Crystal  Symmetry  System  Method  Remark  Result
Sc4Se3SCl4  Cmm2  -  r2SCAN+D4  -  magnetic moment per atom 0.0 μB/atom
LiGeSi3As4  Cm  -  r2SCAN+rVV10  -  volumetric mass density 3.52 g/cm3; energy relative to competing phases 28 meV/atom; cohesive energy Ec 3.79 eV/atom
tantalum molybdenum oxide TaMo2O6  P4_2/mnm  -  DFT (r2SCAN)  -  volumetric mass density 7.50 g/cm3; energy relative to competing phases 56 meV/atom; cohesive energy Ec 6.41 eV/atom; total density of states (TDOS) at EF 0.04 per eV per atom
BaSrLaAlS5  Ima2  -  PBEsol, at the ground state's structure  -  estimated energy of the trivalent cerium 5d state below the bottom of the conduction band 0.55 eV
BaUSiO6  P4_2/m  -  DFT (r2SCAN)  -  enthalpy of formation -3.3 eV/atom
scandium titanium iron germanide ScTiFe4Ge2  P4/mmm  -  DFT (r2SCAN)  -  V/N 14 Å^3/atom
Cu2NS4  C2/m  compare: mixture  BEEF-vdW  relaxed again to a volume 9% larger than its try's  E_f (BEEF-vdW) -0.034 eV/atom; BEEF-vdW ensemble standard deviation of the formation energy 0.081 eV/atom; ensemble spread of the energy of decomposition into competing phases 9 meV/atom; fraction of the ensemble in which it is lower in energy than the mixture of competing phases 0.00 %
Ga5IrSi3O15  P21/m  carriers: electrons  HSE06 with spin-orbit coupling where it matters, at 300 K  -  electron density-of-states effective mass (HSE06) 0.40 m_e
TiO3H4F2  P-1  -  r2SCAN+rVV10  -  calculated bandgap energy 3.2 eV
calcium lead oxide Ca2Pb3O8  C2/m  Cu_i center  DFT (r2SCAN)  -  effective volume of one added copper atom 12.2 Å³; Δμ_tot of the cell upon incorporation of a single Cu atom 0.00 μB
Zr3C  R-3m  -  DFT (r2SCAN)  -  V/N 19 Å^3/atom
Ca15Rh(O2)16  I4/mmm  -  PBE0  the magnetic order is undecided  magnetic moment per atom 0.1 μB/atom
uranium zirconium carbide U4Zr5C9  C2/m  -  DFT (r2SCAN)  -  compression modulus 179 GPa
Pt2SiP6(0 1 0) surface  P2_1/c  -  DFT (r2SCAN)  -  ionisation energy 5.4 eV
intermetallic Li2Cu8Sn3  P-3m1  -  r2SCAN+rVV10  -  magnetic moment per atom 0.0 μB/atom
BaThRh2  Pmmn  -  DFT (r2SCAN)  -  magnetic moment per atom 0.0 μB/atom